The reaction OH* + MeSO3H → O3SMe* + H2O (MeSO3H = methanesulfonic acid) on methylated amorphous SiO2 (a model of SiOCH), with 2.8 Si-CH3 and 1.4 OH per nm² (1.45 nm² cell, gas at 10 Pa) was studied in transition-state theory on optB88-vdW//r²SCAN+rVV10 (remark: not checked against measurements; one patch of a glass that a learned potential made; the slab may have a lower form), where its Ea,des of the gaseous product at 250 °C (Arrhenius) equals 0.33 eV and its common logarithm of k_des in s⁻¹ for the volatile product at 250 °C equals 11.1.

The reaction [C6H13S]* + MoCl5 → Cl* + [C6H13S]MoCl4 at a full inhibitor layer of hexanethiol (bound by HexSH + OH* → C6H13S* + H2O; 4.5 per nm²), less one molecule per cell, on amorphous Al₂O₃ with 7.2×10¹⁴ OH/cm² (1.11 nm² cell, gas at 10 Pa) was studied in transition-state theory on r²SCAN+rVV10 (remark: not checked against measurements; in the adsorbed product the ligand only bridges to the surface; one patch of a glass that a learned potential made; the separated products may be too high; the slab has a lower form; with estimated vibrations), where its Ea,des of the gaseous product at 400 °C (Arrhenius) equals 1.37 eV, its log10 of the pre-exponential factor for product desorption in s⁻¹ at 400 °C equals 21.5 and its common logarithm of k_des in s⁻¹ for the volatile product at 400 °C equals 11.2.

Within transition-state theory on optB88-vdW//r²SCAN+rVV10, the reaction OH* + EtOH → OEt* + H2O (EtOH = ethanol) on amorphous HfO₂ with 6.7×10¹⁴ OH/cm² (1.19 nm² cell, gas at 10 Pa) (remark: not checked against measurements; one patch of a glass that a learned potential made) is found to have an Ea,des of the gaseous product at 250 °C (Arrhenius) of 0.80 eV and a common logarithm of k_des in s⁻¹ for the volatile product at 250 °C of 8.7.

Within transition-state theory on HSE06-D3(BJ)//r²SCAN+rVV10, the reaction [C2H4S2]H* + HfCl4 → [C2H4S2]HfCl3* + HCl at a full inhibitor layer of 1,2-ethanedithiol (bound by ethanedithiol + NH2* → C2H5S2* + NH3; 3.4 per nm²), less one molecule per cell, on amorphous Si₃N₄, surface groups: 4.3 NH₂/nm² + 4.3 NH/nm² (1.16 nm² cell, gas at 10 Pa) (remark: not checked against measurements; its edge-sharing tetrahedra may be unusually reactive; one patch of a glass that a learned potential made; the reference layer relaxed to a lower form; the slab has a lower form; with estimated vibrations) is found to have an Ea,des of the gaseous product at 250 °C (Arrhenius) of 0.53 eV and a common logarithm of k_des in s⁻¹ for the volatile product at 250 °C of 10.7.

The reaction [C4H9S]* + MoCp2H2 → H* + [C4H9S]MoH(C5H5)2 (MoCp2H2 = bis(cyclopentadienyl)dihydridomolybdenum) at a full inhibitor layer of butanethiol (bound by BuSH → C4H9S* + ½ H2; 5.6 per nm²), less one molecule per cell, on bare TiN(100) (1.78 nm² cell, gas at 10 Pa) was studied in transition-state theory on r²SCAN+rVV10 (remark: not checked against measurements; other bonds change too; the reference layer relaxed to a lower form; with estimated vibrations), where its Ea,des of the gaseous product at 250 °C (Arrhenius) equals 1.17 eV, its log10 of the pre-exponential factor for product desorption in s⁻¹ at 250 °C equals 19.5 and its common logarithm of k_des in s⁻¹ for the volatile product at 250 °C equals 8.3.